Computed values

compound; symmetry; case; theory; remark; result; observed
SrLa₂TiO₆; C2/m; -; HSE06; -; "density 5.851 g/cm³; mean distance to the nearest neighbour 2.090 Å; lattice constant a 10.03 Å; lattice constant b 5.797 Å; lattice constant c 5.842 Å; β of the conventional cell 121.7 °"; -
Mg3Pd3In; R-3m; -; r2SCAN; -; "density 6.625 g/cm³; mean distance to the nearest neighbour 2.740 Å; lattice constant a 8.965 Å; lattice constant c 5.478 Å; mean distance from the Pd site to its 8 nearest neighbours 2.743 Å"; -
La₂GaSn₂Ge; P6̄m2; -; r2SCAN; -; "density 6.768 g/cm³; mean distance to the nearest neighbour 2.920 Å; lattice constant a 4.637 Å; lattice constant c 8.666 Å; mean distance from the Sn site to its 3 nearest neighbours 2.677 Å"; -
CdTiN₂; R3̄m; -; r2SCAN; -; "density 6.899 g/cm³; mean distance to the nearest neighbour 2.178 Å; lattice constant a 3.114 Å; lattice constant c 16.19 Å; mean distance from the Ti site to its 6 nearest neighbours 2.099 Å"; -
BaMg₃Te₄; Pm3̄m; -; r2SCAN; -; "density 4.671 g/cm³; mean distance to the nearest neighbour 3.176 Å; lattice constant a 6.351 Å; mean distance from Ba to its 6 nearest neighbours 3.176 Å; mean distance from Mg to its 6 nearest neighbours 3.176 Å"; -
Ag2Na3H5; C2/m; -; r2SCAN; -; "density 2.880 g/cm³; mean distance to the nearest neighbour 1.997 Å; lattice constant b 3.200 Å; β of the conventional cell 103.8 °; mean distance from the Ag site to its 7 nearest neighbours 2.375 Å"; -
Ru₃As₂P₁₀; P1; -; HSE06; -; "density 5.302 g/cm³; mean distance to the nearest neighbour 2.225 Å; lattice constant a 4.742 Å; lattice constant b 7.239 Å; lattice constant c 7.602 Å; mean distance from P to its 4 nearest neighbours 2.289 Å"; -
SiGeS₄; P2₁; -; r2SCAN+D3(BJ); -; "density 2.688 g/cm³; mean distance to the nearest neighbour 2.146 Å; lattice constant a 5.908 Å; lattice constant b 7.970 Å; lattice constant c 6.163 Å; β of the conventional cell 102.9 °"; -
HfWTiN₃; P3̄m1; -; r2SCAN; -; "density 12.04 g/cm³; mean distance to the nearest neighbour 2.171 Å; lattice constant a 3.096 Å; lattice constant c 15.02 Å; mean distance from the W site to its 6 nearest neighbours 2.185 Å"; -
BaSrBiInS₅; Cmc2₁; -; r2SCAN; -; "density 4.919 g/cm³; mean distance to the nearest neighbour 2.681 Å; lattice constant a 4.109 Å; lattice constant b 18.28 Å; lattice constant c 12.75 Å; mean distance from Ba to its 8 nearest neighbours 3.277 Å"; -
VFe₃; I4/mmm; -; r2SCAN; doubtful; "density 7.441 g/cm³; mean distance to the nearest neighbour 2.443 Å; lattice constant a 3.454 Å; lattice constant c 8.172 Å; mean distance from the Fe site to its 12 nearest neighbours 2.598 Å"; -
KLiHgTe₂; I4̄m2; -; PBEsol; -; "density 5.553 g/cm³; mean distance to the nearest neighbour 3.030 Å; lattice constant a 4.494 Å; lattice constant c 14.86 Å; mean distance from the Hg site to its 4 nearest neighbours 2.854 Å"; -
Ca3NAs; P63/mmc; -; HSE06; -; "density 3.126 g/cm³; mean distance to the nearest neighbour 2.511 Å; lattice constant a 6.617 Å; lattice constant c 5.859 Å; mean distance from the As site to its 12 nearest neighbours 3.439 Å"; -
TiFeB₂; Amm2; -; r2SCAN; -; "density 5.600 g/cm³; mean distance to the nearest neighbour 2.004 Å; lattice constant a 2.987 Å; lattice constant b 3.099 Å; lattice constant c 8.030 Å; mean distance from the Ti site to its 7 nearest neighbours 2.293 Å"; -
MgAuO₂; C2/m; -; HSE06; -; "density 8.673 g/cm³; mean distance to the nearest neighbour 2.082 Å; lattice constant a 6.515 Å; lattice constant b 9.143 Å; lattice constant c 3.256 Å; β of the conventional cell 90.23 °"; -
HfTiCN; R3m; -; r2SCAN; -; "density 9.548 g/cm³; mean distance to the nearest neighbour 2.203 Å; lattice constant a 3.146 Å; lattice constant c 15.36 Å; mean distance from the Hf site to its 6 nearest neighbours 2.253 Å"; -
Li₂CdTiO₄; I4̄; -; r2SCAN; -; "density 4.056 g/cm³; mean distance to the nearest neighbour 1.914 Å; lattice constant a 4.581 Å; lattice constant c 9.291 Å; mean distance from Li to its 4 nearest neighbours 2.003 Å"; -
Sr₄PtAu; P4/mmm; -; r2SCAN; -; "density 5.862 g/cm³; mean distance to the nearest neighbour 3.224 Å; lattice constant a 5.295 Å; lattice constant c 7.503 Å; mean distance from the Pt site to its 8 nearest neighbours 3.213 Å"; -
Ge₂SSeTe₂; Imm2; -; PBEsol; -; "density 5.998 g/cm³; mean distance to the nearest neighbour 2.647 Å; lattice constant a 3.325 Å; lattice constant b 12.93 Å; lattice constant c 6.589 Å; mean distance from the Ge site to its 7 nearest neighbours 2.779 Å"; -
MgZn₂S₃; P3m1; -; HSE06; -; "density 3.333 g/cm³; mean distance to the nearest neighbour 2.370 Å; lattice constant a 3.890 Å; lattice constant c 19.10 Å; mean distance from the Zn site to its 4 nearest neighbours 2.367 Å"; -
Sc₇AlN₈; I4/mmm; -; HSE06; -; "density 4.287 g/cm³; mean distance to the nearest neighbour 2.175 Å; lattice constant a 4.456 Å; lattice constant c 17.70 Å; mean distance from the Al site to its 6 nearest neighbours 2.182 Å"; -
YCd2SbO6; R3; -; HSE06; -; "density 6.731 g/cm³; mean distance to the nearest neighbour 2.057 Å; lattice constant a 5.583 Å; lattice constant c 14.57 Å; mean distance from the Sb site to its 6 nearest neighbours 1.991 Å"; -
In₄TeS₃; Pm; -; PBEsol; -; "density 5.611 g/cm³; mean distance to the nearest neighbour 2.573 Å; lattice constant a 4.565 Å; lattice constant b 4.061 Å; lattice constant c 10.90 Å; β of the conventional cell 90.85 °"; -
Heusler TaCo₂Ga; -; -2.4% biaxial strain in the (001) plane; r2SCAN; -; "density 12.08 g/cm³; mean distance to the nearest neighbour 2.545 Å; shortest distance from Ta to its first shell of neighbours 2.545 Å; longest distance from Ta to its first shell of neighbours 2.545 Å; strain normal to the (001) plane 2.947 %"; -
CaWSe₂O₂; I4₁; -; PBEsol; -; "density 5.868 g/cm³; mean distance to the nearest neighbour 2.129 Å; lattice constant a 6.138 Å; lattice constant c 12.44 Å; mean distance from O to its nearest neighbour 1.787 Å; mean distance from Se to its nearest neighbour 2.560 Å"; -
Nd₃SiN; Pm3̄m; -; PBEsol; -; "density 7.309 g/cm³; mean distance to the nearest neighbour 2.577 Å; lattice constant a 4.760 Å; mean distance from the Si site to its 12 nearest neighbours 3.366 Å"; -
In₂Ge₂Ga₂Te₃Se₃; Amm2; -; PBEsol; -; "density 6.370 g/cm³; mean distance to the nearest neighbour 2.775 Å; lattice constant a 5.777 Å; lattice constant b 5.764 Å; lattice constant c 17.75 Å; mean distance from Te to its 5 nearest neighbours 2.904 Å"; -
RhGe2; I4/mcm; -; PBEsol; -; "density 8.885 g/cm³; mean distance to the nearest neighbour 2.559 Å; lattice constant a 5.839 Å; lattice constant c 5.441 Å; mean distance from the Ge site to its 15 nearest neighbours 2.985 Å"; -
monteponite (CdO); -; -1.6% uniaxial strain along [001]; r2SCAN; -; "density 8.223 g/cm³; mean distance to the nearest neighbour 2.315 Å; shortest distance from Cd to its first shell of neighbours 2.315 Å; longest distance from Cd to its first shell of neighbours 2.366 Å; mean transverse strain 0.573 %"; unstrained CdO (rock-salt, Fm-3m): density 8.15 g/cm³
half-Heusler TaRuSb; -; +1.2% uniaxial strain along [001]; r2SCAN; -; "density 11.44 g/cm³; mean distance to the nearest neighbour 2.670 Å; shortest distance from Ta to its first shell of neighbours 2.670 Å; longest distance from Ta to its first shell of neighbours 2.670 Å; mean transverse strain -0.386 %"; -
Mn₃Pb; Cmcm; -; PBEsol; -; "density 11.00 g/cm³; mean distance to the nearest neighbour 2.477 Å; lattice constant a 5.513 Å; lattice constant b 9.549 Å; lattice constant c 4.266 Å; mean distance from the Mn site to its 12 nearest neighbours 2.692 Å"; -
Al2AsBi; C222; -; r2SCAN; -; "density 5.175 g/cm³; mean distance to the nearest neighbour 2.545 Å; lattice constant a 6.029 Å; lattice constant b 17.94 Å; lattice constant c 6.015 Å; mean distance from the Bi site to its 4 nearest neighbours 2.721 Å"; -